Computed values

Task: estimate the r2SCAN result for Li3LuF6 (P-31c).
Answer: average volume per atom 12.1 Å³/atom